{"formula": "SnGe9", "sg": "Imm2", "xc": "AM05", "remark": "doubtful: it includes the strain energy of another functional's geometry", "ΔE_f [eV atom⁻¹]": 0.03}
{"formula": "β-NaFeO2-type zinc germanium dinitride", "xc": "PW91", "ΔE_f [eV atom⁻¹]": -0.22}
{"formula": "NiPtFe₂", "sg": "Cmmm", "xc": "r2SCAN", "remark": "doubtful: it includes the strain energy of another functional's geometry", "ΔE_f [eV atom⁻¹]": -0.19}
{"formula": "copper antimony ditelluride", "sg": "Pnma", "xc": "PET-OMAD-S+D3(BJ) (machine-learned potential)", "ΔE_f [eV atom⁻¹]": 0.02}
{"formula": "Ga4SeS3", "sg": "P3m1", "xc": "optB88-vdW", "remark": "doubtful: it includes the strain energy of another functional's geometry", "ΔE_f [eV atom⁻¹]": -0.73}
{"formula": "LaScNb2O8", "sg": "I-4", "xc": "RPBE", "remark": "doubtful: it includes the strain energy of another functional's geometry", "ΔE_f [eV atom⁻¹]": -2.91}
{"formula": "Ti₂PbSrS₆", "sg": "P4/mmm", "xc": "PBEsol", "ΔE_f [eV atom⁻¹]": -1.21}
{"formula": "BiSc₆Sb", "sg": "P-6m2", "xc": "RPBE", "ΔE_f [eV atom⁻¹]": -0.39}
{"formula": "BSb3As4", "sg": "Amm2", "xc": "LDA", "remark": "doubtful: it includes the strain energy of another functional's geometry", "ΔE_f [eV atom⁻¹]": 0.26}
{"formula": "Pt₂FeMn", "sg": "Pmmm", "xc": "MACE-MPA-0 (machine-learned potential)", "ΔE_f [eV atom⁻¹]": -0.29}
{"formula": "V3AgZn8", "sg": "P4/mmm", "xc": "r2SCAN", "remark": "doubtful: it includes the strain energy of another functional's geometry", "ΔE_f [eV atom⁻¹]": -0.02}
{"formula": "ordered CuInS₁.₅Se₀.₅", "sg": "C2", "xc": "MS2", "remark": "doubtful: it includes the strain energy of another functional's geometry", "ΔE_f [eV atom⁻¹]": -0.45}
{"formula": "Y₆SiC₂Pb", "sg": "P4/mmm", "xc": "LDA", "ΔE_f [eV atom⁻¹]": -0.61}
{"formula": "AgLu2Ge2", "sg": "P4/mbm", "xc": "PBEsol", "ΔE_f [eV atom⁻¹]": -0.70}
{"formula": "MoTaN₂", "sg": "Imm2", "xc": "WC", "remark": "doubtful: it includes the strain energy of another functional's geometry", "ΔE_f [eV atom⁻¹]": -1.18}
{"formula": "Ba2TiNbO6", "sg": "P4/mmm", "xc": "SevenNet-0 (machine-learned potential)", "ΔE_f [eV atom⁻¹]": -2.97}
{"formula": "ScSb3Se3Te3", "sg": "Cm", "xc": "PET-OMAD-S (machine-learned potential)", "remark": "doubtful: it includes the strain energy of another functional's geometry", "ΔE_f [eV atom⁻¹]": -0.41}
{"formula": "ReMo₂TiS₈", "sg": "P3m1", "xc": "RPBE", "remark": "doubtful: it includes the strain energy of another functional's geometry", "ΔE_f [eV atom⁻¹]": -0.66}
{"formula": "OsTiP", "sg": "P-62m", "xc": "MACE-MPA-0 (machine-learned potential)", "ΔE_f [eV atom⁻¹]": -0.86}
{"formula": "Zn₂SnSeTe₂", "sg": "P-3m1", "xc": "PBEsol", "ΔE_f [eV atom⁻¹]": -0.25}
{"formula": "Ni₂CoB₃", "sg": "Amm2", "xc": "LDA", "remark": "doubtful: it includes the strain energy of another functional's geometry", "ΔE_f [eV atom⁻¹]": -0.35}
{"formula": "TiBi₂ZnO₆", "sg": "P4mm", "xc": "LDA", "ΔE_f [eV atom⁻¹]": -2.14}
{"formula": "Hg₃Cd₃S₅Se", "sg": "Cm", "xc": "PBEsol", "ΔE_f [eV atom⁻¹]": -0.39}
{"formula": "InAlAsBi", "sg": "P3m1", "xc": "PBE", "ΔE_f [eV atom⁻¹]": -0.10}